Computed values

According to r²SCAN+SOC, the W_Ta defect in TaRhNiZn (space group I-4m2) (1 in 8) (remark: doubtful: it includes the strain energy of another functional's geometry) has a substitutional energy of 1.5 eV. At the PET-OMat-S (machine-learned potential) level, the Au_Ag defect in YAg2Al (space group Fm-3m) (1 in 32) shows a substitutional energy of -0.8 eV. At the HSE06 level, the Cu_Pd defect (site 1 of 4) in Pd9Al2Bi (space group P4/mmm) (1 in 36) shows a substitutional energy of 0.5 eV. According to vdW-DF3-opt1, In substituting for Si (site 2 of 2) in W2TiSi2C5 (space group R3m) (1 in 8) (remark: doubtful: it includes the strain energy of another functional's geometry) has a substitutional energy of 2.2 eV. According to r2SCAN, the Ti_Ta defect in TaPt2Ni (space group Pmmn) (1 in 8) has a substitutional energy of -0.4 eV. According to HSE06, the S_O defect in ilmenite-type LiNbO3 (1 in 24) (remark: doubtful: the cell isn't fully relaxed) has a substitutional energy of 3.5 eV. According to HSE06, the Hg_Zn defect in ZrCuSiAs-type LaZnAsO (1 in 8) (remark: doubtful: it includes the strain energy of another functional's geometry) has a substitutional energy of 1.1 eV. According to PBEsol, the Sr_Na defect in NaAg3ZrSe4 (space group P-43m) (1 in 4) has a substitutional energy of -0.4 eV. According to r²SCAN-L, the Al_Hg defect in HgSbTeI (space group Cm) (1 in 6) (remark: doubtful: it includes the strain energy of another functional's geometry) has a substitutional energy of 0.1 eV. According to r2SCAN, the Ga_Sn defect in TiRhCoSn (space group F-43m) (1 in 8) (remark: not the ground state) has a substitutional energy of -0.4 eV. At the GAM level, Li substituting for Al in TaCo2Al (space group Fm-3m) (1 in 8) (remark: doubtful: it includes the strain energy of another functional's geometry) shows a substitutional energy of 2.8 eV. According to r²SCAN+rVV10, Ni substituting for Cu in AuCu3 (space group P63/mmc) (1 in 18) (remark: doubtful: it includes the strain energy of another functional's geometry) has a substitutional energy of 0.2 eV. According to GAM, the Fe_Ru defect in Ru3Ir (space group P63/mmc) (1 in 18) (remark: doubtful: it includes the strain energy of another functional's geometry) has a substitutional energy of 0.3 eV. According to PBEsol, Ag substituting for Au in A15 Ta3Au (space group Pm-3n) (1 in 8) has a substitutional energy of 1.1 eV. According to WC, the Cu_Ga defect in BaAu2GaGe (space group Cmme) (1 in 6) (remark: doubtful: it includes the strain energy of another functional's geometry) has a substitutional energy of 1.0 eV. At the r2SCAN level, the Pb_Si defect (site 1 of 2) in Ti2SiMoC4 (space group P3m1) (1 in 6) shows a substitutional energy of 2.2 eV. At the HSE06 level, the I_S defect (site 1 of 6) in Na2In2SiS6 (space group Cc) (1 in 24) shows a substitutional energy of 1.6 eV. According to r²SCAN+D3(BJ), the Cd_Al defect in CaGa3Al (space group I4mm) (1 in 9) has a substitutional energy of 0.2 eV. At the r2SCAN level, the Lu_La defect in pyrochlore La2Sn2O7 (1 in 8) shows a substitutional energy of 0.2 eV. According to PBEsol, Re substituting for W (site 1 of 2) in monoclinic WO3 (space group P21/c) (1 in 8) (remark: doubtful) has a substitutional energy of 2.1 eV. According to r2SCAN, the Ge_Ga defect (site 2 of 3) in InGa3Sb4 (space group Pm) (1 in 12) (remark: doubtful) has a substitutional energy of 1.1 eV. At the PET-OMat-S (machine-learned potential) level, the Mn_Mg defect in antifluorite Mg2C (1 in 32) shows a substitutional energy of 0.8 eV. At the optPBE-vdW level, the Ti_La defect (site 2 of 2) in La2YScO6 (space group R3) (1 in 6) (remark: doubtful: it includes the strain energy of another functional's geometry) shows a substitutional energy of 1.5 eV. At the HSE06 level, Pb substituting for Sn (8-fold site) in In5Ga2Sn4 (space group C2/m) (1 in 12) shows a substitutional energy of -0.1 eV.